formula & case & theory & remark & interatomic potential at 0.45 Å [eV] & interatomic potential at 0.5 Å [eV] & interatomic potential at 0.6 Å [eV] & interatomic potential at 0.7 Å [eV] & interatomic potential at 0.8 Å [eV] & interatomic potential at 0.9 Å [eV] \\
\hline
isolated neutral Cu–La atom pair & lowest state found, referenced to the free atoms & scalar-relativistic MP2 & not checked against measurements & 3200.5 & 2289.8 & 1264.4 & 737.2 & 435.0 & 256.4 \\